Zr$_{4}$CN$_{3}$ (space group Pmmm, orthorhombic) / HSE06 / calculated electronic band gap: 0.00 eV
Sc$_{3}$Cu$_{2}$Al (space group P4/mmm, tetragonal) / rSCAN (remark: doubtful: it includes the strain energy of another functional's geometry) / enthalpy of formation: -0.37 eV/atom
Ga$_{2}$SiSe (space group I$\bar{4}$2d, tetragonal), cell parameters taken from Ga$_{2}$SiTe / DD-RSH-CAM / calculated direct gap E$_{g}$,dir: 1.133 eV
HfZrIn (space group P4/nmm, tetragonal) / r²SCAN+SOC / DOS near E$_{F}$ (about ±0.2 eV): 0.823 states/eV per atom
MgCd$_{2}$Sn (space group P4/mmm, tetragonal) / r2SCAN / volumetric mass density: 6.756 g/cm^3 / avg. NN distance r$_{NN}$: 3.123 Å / a-axis lattice constant: 4.417 Å / length of lattice vector c: 4.634 Å / average of the 12 shortest interatomic distances from the Cd site: 3.175 Å
WNbS$_{2}$Se$_{2}$ (space group Cm, monoclinic) / HSE06 / calculated electronic band gap: 0.00 eV
CaFeOS (space group Cmc2$_{1}$, orthorhombic) / r²SCAN+rVV10 (remark: doubtful) / m$_{h}$* (harmonic average over directions): 3.747 m0
stannite-type Ag$_{2}$ZnSnS$_{4}$, -0.5% (110) biaxial strain / r2SCAN (remark: without LO-TO splitting) / highest Γ-point phonon frequency: 340 cm-1
ScPt2Cu (space group I4/mmm) / HSE12s / DOS near E$_{F}$ (about ±0.2 eV): 0.271 states/eV per atom / average v$_{F}$: 8.015 10⁵ m/s
Pb3As4 (space group P-43m) / AM05 / DOS near E$_{F}$ (about ±0.2 eV): 0.128 states/eV per atom
MgSnPAs (space group Cc, monoclinic) / PBEsol (remark: doubtful) / ε$_{s}$: 13.2
2H-SnS2 (space group P-3m1), +2.25% shear strain between [1-100] and [0001] / rev-vdW-DF2 / strain-induced change in total energy: 0.355 meV atom⁻¹ / shearing stress: 0.222 GPa
Mg2Cd2Se3S (space group Pmm2) / r2SCAN / Se–neighbour distance averaged over the 6 closest atoms: 2.781 Å
Ba$_{2}$BeN$_{2}$ (space group I4/mmm, tetragonal) / AFQMC / cohesion energy: 4.222 eV/atom
VMn$_{3}$In$_{2}$C$_{2}$ (space group P3m1, trigonal) / PBEsol / DOS near E$_{F}$ (about ±0.2 eV): 0.697 states/eV per atom / spin polarisation in the vicinity of the Fermi level: -11.81 % / G$_{Hill}$: 91.67 GPa / polycrystalline Young's modulus (Hill): 229.8 GPa / c$_{11}$: 278.3 GPa / c$_{12}$: 89.37 GPa
In$_{2}$GeBi$_{2}$ (space group C2/m, monoclinic) / BLYP (remark: doubtful: it includes the strain energy of another functional's geometry) / enthalpy of formation: 0.27 eV/atom